Simulation summary

AlN, S(N)-Zr(Al) pair, charge 0, spin 1, about C3v symmetry, nucleus: S with 3 Al at 2.19 Å and 1 Zr at 2.43 Å, part of the defect, 2.43 Å from the atom with the most spin by r2SCAN on HSE06 geometries (remark: the isotropic part lacks core polarization) -> isotropic ³³S hyperfine coupling a -11.0 MHz, axial ³³S hyperfine coupling b (A∥ = a + 2b) -0.54 MHz
beta-Ga2O3, S(O)-Zn(Ga) pair, charge 0, spin 1/2, on the Ga site with 4 O at a mean 1.84 Å and the O site with 3 Ga at a mean 1.91 Å, about Cs symmetry, nucleus: S with 1 Zn at 2.31 Å and 2 Ga at 2.31 to 2.32 Å, part of the defect and with the most spin by PBEsol on HSE06 geometries (remark: this charge is never the stable one; the isotropic part lacks core polarization) -> isotropic ³³S hyperfine coupling a 19.5 MHz, axial ³³S hyperfine coupling b (A∥ = a + 2b) 60.4 MHz